First-principles data

[r2SCAN] YMn2B6 (Immm): mean atomic volume = 9.1 Å³/atom